First-principles data

Crystal, System, Method, Remark, Result
gaseous AlHI2, name: hydridodiiodoaluminium, ωB97M-V//ωB97X-D3(BJ), -, contribution of aluminum 3p atomic orbitals to the molecular orbital holding the excess electron in the relaxed anion 41 %; contribution of aluminum 3s atomic orbitals to the molecular orbital holding the excess electron in the relaxed anion 25 %; contribution of iodine 5p atomic orbitals to the molecular orbital holding the excess electron in the relaxed anion 21 %; contribution of hydrogen 1s atomic orbitals to the molecular orbital holding the excess electron in the relaxed anion 6 %; proportion of the additional electron's orbital in the relaxed negative ion not described by the free atoms' occupied shells 7 %; excess-electron orbital RMS radius (optimised anion) 2.2 Å
gaseous AlMe2(NH2), name: amidodimethylaluminium, ωB97M-V//ωB97X-D3(BJ), more diffuse functions might bind the anion more; the ion is at best metastable, contribution of aluminum 3p atomic orbitals to the molecular orbital holding the excess electron in the relaxed anion 36 %; contribution of aluminum 3s atomic orbitals to the molecular orbital holding the excess electron in the relaxed anion 14 %; contribution of hydrogen 1s atomic orbitals to the molecular orbital holding the excess electron in the relaxed anion 7 %; contribution of nitrogen 2p atomic orbitals to the molecular orbital holding the excess electron in the relaxed anion 6 %; contribution of carbon 2s atomic orbitals to the molecular orbital holding the excess electron in the relaxed anion 4 %; proportion of the additional electron's orbital in the relaxed negative ion not described by the free atoms' occupied shells 31 %
gaseous Al(nPr)Cl2, name: dichloro(propyl)aluminium, ωB97M-V//ωB97X-D3(BJ), -, contribution of aluminum 3p atomic orbitals to the molecular orbital holding the excess electron in the relaxed anion 41 %; contribution of aluminum 3s atomic orbitals to the molecular orbital holding the excess electron in the relaxed anion 27 %; contribution of chlorine 3p atomic orbitals to the molecular orbital holding the excess electron in the relaxed anion 12 %; contribution of carbon 2p atomic orbitals to the molecular orbital holding the excess electron in the relaxed anion 7 %; proportion of the additional electron's orbital in the relaxed negative ion not described by the free atoms' occupied shells 9 %; excess-electron orbital RMS radius (optimised anion) 2.1 Å
gaseous AlMe(OMe)2, name: dimethoxo(methyl)aluminium, ωB97M-V//ωB97X-D3(BJ), the ion is at best metastable, contribution of aluminum 3p atomic orbitals to the molecular orbital holding the excess electron in the relaxed anion 39 %; contribution of aluminum 3s atomic orbitals to the molecular orbital holding the excess electron in the relaxed anion 23 %; contribution of oxygen 2p atomic orbitals to the molecular orbital holding the excess electron in the relaxed anion 8 %; contribution of carbon 2p atomic orbitals to the molecular orbital holding the excess electron in the relaxed anion 6 %; contribution of hydrogen 1s atomic orbitals to the molecular orbital holding the excess electron in the relaxed anion 4 %; proportion of the additional electron's orbital in the relaxed negative ion not described by the free atoms' occupied shells 17 %
gaseous Al(iBu)Cl2, name: dichloro(isobutyl)aluminium, ωB97M-V//ωB97X-D3(BJ), -, contribution of aluminum 3p atomic orbitals to the molecular orbital holding the excess electron in the relaxed anion 43 %; contribution of aluminum 3s atomic orbitals to the molecular orbital holding the excess electron in the relaxed anion 26 %; contribution of chlorine 3p atomic orbitals to the molecular orbital holding the excess electron in the relaxed anion 12 %; contribution of carbon 2p atomic orbitals to the molecular orbital holding the excess electron in the relaxed anion 6 %; proportion of the additional electron's orbital in the relaxed negative ion not described by the free atoms' occupied shells 8 %; excess-electron orbital RMS radius (optimised anion) 2.1 Å
gaseous AlMe2I, name: iododimethylaluminium, ωB97M-V//ωB97X-D3(BJ), -, contribution of aluminum 3p atomic orbitals to the molecular orbital holding the excess electron in the relaxed anion 46 %; contribution of aluminum 3s atomic orbitals to the molecular orbital holding the excess electron in the relaxed anion 22 %; contribution of iodine 5p atomic orbitals to the molecular orbital holding the excess electron in the relaxed anion 7 %; contribution of carbon 2p atomic orbitals to the molecular orbital holding the excess electron in the relaxed anion 6 %; contribution of hydrogen 1s atomic orbitals to the molecular orbital holding the excess electron in the relaxed anion 5 %; proportion of the additional electron's orbital in the relaxed negative ion not described by the free atoms' occupied shells 11 %
gaseous AlBr, name: aluminium monobromide, ωB97M-V//ωB97X-D3(BJ), -, contribution of aluminum 3p atomic orbitals to the molecular orbital holding the excess electron in the relaxed anion 93 %; contribution of bromine 4p atomic orbitals to the molecular orbital holding the excess electron in the relaxed anion 5 %; excess-electron orbital RMS radius (optimised anion) 2.8 Å
gaseous AlHEt2, name: diethylhydridoaluminium, ωB97M-V//ωB97X-D3(BJ), the ion is at best metastable, contribution of aluminum 3p atomic orbitals to the molecular orbital holding the excess electron in the relaxed anion 65 %; contribution of aluminum 3s atomic orbitals to the molecular orbital holding the excess electron in the relaxed anion 12 %; contribution of hydrogen 1s atomic orbitals to the molecular orbital holding the excess electron in the relaxed anion 7 %; contribution of carbon 2p atomic orbitals to the molecular orbital holding the excess electron in the relaxed anion 4 %; proportion of the additional electron's orbital in the relaxed negative ion not described by the free atoms' occupied shells 10 %; excess-electron orbital RMS radius (optimised anion) 2.4 Å
gaseous Al(CF3)3, name: tris(trifluoromethyl)aluminium, ωB97M-V//ωB97X-D3(BJ), -, contribution of aluminum 3p atomic orbitals to the molecular orbital holding the excess electron in the relaxed anion 54 %; contribution of aluminum 3s atomic orbitals to the molecular orbital holding the excess electron in the relaxed anion 24 %; contribution of fluorine 2p atomic orbitals to the molecular orbital holding the excess electron in the relaxed anion 5 %; contribution of carbon 2p atomic orbitals to the molecular orbital holding the excess electron in the relaxed anion 5 %; proportion of the additional electron's orbital in the relaxed negative ion not described by the free atoms' occupied shells 8 %; excess-electron orbital RMS radius (optimised anion) 1.8 Å
gaseous AlMe2(OMe), name: methoxodimethylaluminium, ωB97M-V//ωB97X-D3(BJ), the ion is at best metastable, contribution of aluminum 3p atomic orbitals to the molecular orbital holding the excess electron in the relaxed anion 44 %; contribution of aluminum 3s atomic orbitals to the molecular orbital holding the excess electron in the relaxed anion 17 %; contribution of hydrogen 1s atomic orbitals to the molecular orbital holding the excess electron in the relaxed anion 7 %; contribution of carbon 2p atomic orbitals to the molecular orbital holding the excess electron in the relaxed anion 5 %; contribution of carbon 2s atomic orbitals to the molecular orbital holding the excess electron in the relaxed anion 4 %; proportion of the additional electron's orbital in the relaxed negative ion not described by the free atoms' occupied shells 19 %
gaseous AlMe2(AsH3), name: (arsine)dimethylaluminium, ωB97M-V//ωB97X-D3(BJ), -, contribution of aluminum 3p atomic orbitals to the molecular orbital holding the excess electron in the relaxed anion 39 %; contribution of aluminum 3s atomic orbitals to the molecular orbital holding the excess electron in the relaxed anion 27 %; contribution of hydrogen 1s atomic orbitals to the molecular orbital holding the excess electron in the relaxed anion 11 %; contribution of carbon 2p atomic orbitals to the molecular orbital holding the excess electron in the relaxed anion 7 %; proportion of the additional electron's orbital in the relaxed negative ion not described by the free atoms' occupied shells 8 %; excess-electron orbital RMS radius (optimised anion) 2.5 Å
gaseous Al(NEt2)3, name: tris(diethylamido)aluminium, ωB97M-V//ωB97X-D3(BJ), the ion is at best metastable, contribution of aluminum 3p atomic orbitals to the molecular orbital holding the excess electron in the relaxed anion 47 %; contribution of aluminum 3s atomic orbitals to the molecular orbital holding the excess electron in the relaxed anion 20 %; contribution of nitrogen 2p atomic orbitals to the molecular orbital holding the excess electron in the relaxed anion 13 %; contribution of carbon 2p atomic orbitals to the molecular orbital holding the excess electron in the relaxed anion 5 %; proportion of the additional electron's orbital in the relaxed negative ion not described by the free atoms' occupied shells 7 %; excess-electron orbital RMS radius (optimised anion) 2.3 Å
gaseous AlMe(NEtMe), name: (ethylmethylamido)(methyl)aluminium, ωB97M-V//ωB97X-D3(BJ), -, contribution of aluminum 3p atomic orbitals to the molecular orbital holding the excess electron in the relaxed anion 38 %; contribution of aluminum 3s atomic orbitals to the molecular orbital holding the excess electron in the relaxed anion 37 %; contribution of carbon 2p atomic orbitals to the molecular orbital holding the excess electron in the relaxed anion 9 %; proportion of the additional electron's orbital in the relaxed negative ion not described by the free atoms' occupied shells 7 %; excess-electron orbital RMS radius (optimised anion) 2.1 Å
gaseous Al(iPr)3, name: triisopropylaluminium, ωB97M-V//ωB97X-D3(BJ), -, contribution of aluminum 3p atomic orbitals to the molecular orbital holding the excess electron in the relaxed anion 67 %; contribution of aluminum 3s atomic orbitals to the molecular orbital holding the excess electron in the relaxed anion 12 %; contribution of carbon 2p atomic orbitals to the molecular orbital holding the excess electron in the relaxed anion 7 %; contribution of hydrogen 1s atomic orbitals to the molecular orbital holding the excess electron in the relaxed anion 4 %; proportion of the additional electron's orbital in the relaxed negative ion not described by the free atoms' occupied shells 6 %; excess-electron orbital RMS radius (optimised anion) 2.4 Å
gaseous AlMe(PH3), name: methyl(phosphine)aluminium, ωB97M-V//ωB97X-D3(BJ), more diffuse functions might bind the anion more; the ion is at best metastable, contribution of aluminum 3p atomic orbitals to the molecular orbital holding the excess electron in the relaxed anion 66 %; contribution of hydrogen 1s atomic orbitals to the molecular orbital holding the excess electron in the relaxed anion 16 %; contribution of phosphorus 3p atomic orbitals to the molecular orbital holding the excess electron in the relaxed anion 12 %; proportion of the additional electron's orbital in the relaxed negative ion not described by the free atoms' occupied shells 7 %; excess-electron orbital RMS radius (optimised anion) 2.6 Å
gaseous AlMe3, name: trimethylaluminium (TMA), ωB97M-V//ωB97X-D3(BJ), the ion is at best metastable, contribution of aluminum 3p atomic orbitals to the molecular orbital holding the excess electron in the relaxed anion 49 %; contribution of aluminum 3s atomic orbitals to the molecular orbital holding the excess electron in the relaxed anion 14 %; contribution of hydrogen 1s atomic orbitals to the molecular orbital holding the excess electron in the relaxed anion 9 %; contribution of carbon 2s atomic orbitals to the molecular orbital holding the excess electron in the relaxed anion 4 %; proportion of the additional electron's orbital in the relaxed negative ion not described by the free atoms' occupied shells 20 %; excess-electron orbital RMS radius (optimised anion) 2.7 Å
gaseous AlMe(SiMe3), name: methyl(trimethylsilyl)aluminium, ωB97M-V//ωB97X-D3(BJ), -, contribution of aluminum 3p atomic orbitals to the molecular orbital holding the excess electron in the relaxed anion 47 %; contribution of aluminum 3s atomic orbitals to the molecular orbital holding the excess electron in the relaxed anion 26 %; contribution of silicon 3p atomic orbitals to the molecular orbital holding the excess electron in the relaxed anion 6 %; contribution of carbon 2p atomic orbitals to the molecular orbital holding the excess electron in the relaxed anion 6 %; contribution of hydrogen 1s atomic orbitals to the molecular orbital holding the excess electron in the relaxed anion 4 %; proportion of the additional electron's orbital in the relaxed negative ion not described by the free atoms' occupied shells 6 %
gaseous AlMe(NiPr2), name: (diisopropylamido)(methyl)aluminium, ωB97M-V//ωB97X-D3(BJ), -, contribution of aluminum 3p atomic orbitals to the molecular orbital holding the excess electron in the relaxed anion 40 %; contribution of aluminum 3s atomic orbitals to the molecular orbital holding the excess electron in the relaxed anion 36 %; contribution of carbon 2p atomic orbitals to the molecular orbital holding the excess electron in the relaxed anion 9 %; proportion of the additional electron's orbital in the relaxed negative ion not described by the free atoms' occupied shells 6 %; excess-electron orbital RMS radius (optimised anion) 2.1 Å
gaseous AlCl(PH3), name: chloro(phosphine)aluminium, ωB97M-V//ωB97X-D3(BJ), -, contribution of aluminum 3p atomic orbitals to the molecular orbital holding the excess electron in the relaxed anion 64 %; contribution of hydrogen 1s atomic orbitals to the molecular orbital holding the excess electron in the relaxed anion 14 %; contribution of phosphorus 3p atomic orbitals to the molecular orbital holding the excess electron in the relaxed anion 11 %; proportion of the additional electron's orbital in the relaxed negative ion not described by the free atoms' occupied shells 8 %; excess-electron orbital RMS radius (optimised anion) 2.5 Å
gaseous AlH2(NHMe), name: dihydrido(methylamido)aluminium, ωB97M-V//ωB97X-D3(BJ), the ion is at best metastable, contribution of aluminum 3p atomic orbitals to the molecular orbital holding the excess electron in the relaxed anion 65 %; contribution of aluminum 3s atomic orbitals to the molecular orbital holding the excess electron in the relaxed anion 12 %; contribution of nitrogen 2p atomic orbitals to the molecular orbital holding the excess electron in the relaxed anion 8 %; contribution of hydrogen 1s atomic orbitals to the molecular orbital holding the excess electron in the relaxed anion 6 %; proportion of the additional electron's orbital in the relaxed negative ion not described by the free atoms' occupied shells 10 %; excess-electron orbital RMS radius (optimised anion) 2.5 Å
gaseous AlMe2(PH3), name: dimethyl(phosphine)aluminium, ωB97M-V//ωB97X-D3(BJ), -, contribution of aluminum 3p atomic orbitals to the molecular orbital holding the excess electron in the relaxed anion 40 %; contribution of aluminum 3s atomic orbitals to the molecular orbital holding the excess electron in the relaxed anion 26 %; contribution of hydrogen 1s atomic orbitals to the molecular orbital holding the excess electron in the relaxed anion 11 %; contribution of carbon 2p atomic orbitals to the molecular orbital holding the excess electron in the relaxed anion 6 %; proportion of the additional electron's orbital in the relaxed negative ion not described by the free atoms' occupied shells 9 %; excess-electron orbital RMS radius (optimised anion) 2.4 Å
gaseous AlH2(OiPr), name: dihydrido(isopropoxo)aluminium, ωB97M-V//ωB97X-D3(BJ), -, contribution of aluminum 3p atomic orbitals to the molecular orbital holding the excess electron in the relaxed anion 67 %; contribution of aluminum 3s atomic orbitals to the molecular orbital holding the excess electron in the relaxed anion 14 %; contribution of hydrogen 1s atomic orbitals to the molecular orbital holding the excess electron in the relaxed anion 7 %; contribution of oxygen 2p atomic orbitals to the molecular orbital holding the excess electron in the relaxed anion 5 %; proportion of the additional electron's orbital in the relaxed negative ion not described by the free atoms' occupied shells 6 %; excess-electron orbital RMS radius (optimised anion) 2.3 Å
gaseous Al(SiMe3)Cl, name: chloro(trimethylsilyl)aluminium, ωB97M-V//ωB97X-D3(BJ), -, contribution of aluminum 3p atomic orbitals to the molecular orbital holding the excess electron in the relaxed anion 40 %; contribution of aluminum 3s atomic orbitals to the molecular orbital holding the excess electron in the relaxed anion 24 %; contribution of silicon 3p atomic orbitals to the molecular orbital holding the excess electron in the relaxed anion 13 %; contribution of chlorine 3p atomic orbitals to the molecular orbital holding the excess electron in the relaxed anion 5 %; contribution of silicon 3s atomic orbitals to the molecular orbital holding the excess electron in the relaxed anion 5 %; contribution of carbon 2p atomic orbitals to the molecular orbital holding the excess electron in the relaxed anion 5 %
gaseous AlHF, name: fluorohydridoaluminium, ωB97M-V//ωB97X-D3(BJ), -, contribution of aluminum 3p atomic orbitals to the molecular orbital holding the excess electron in the relaxed anion 41 %; contribution of aluminum 3s atomic orbitals to the molecular orbital holding the excess electron in the relaxed anion 35 %; contribution of hydrogen 1s atomic orbitals to the molecular orbital holding the excess electron in the relaxed anion 15 %; contribution of fluorine 2p atomic orbitals to the molecular orbital holding the excess electron in the relaxed anion 4 %; proportion of the additional electron's orbital in the relaxed negative ion not described by the free atoms' occupied shells 5 %; excess-electron orbital RMS radius (optimised anion) 2.0 Å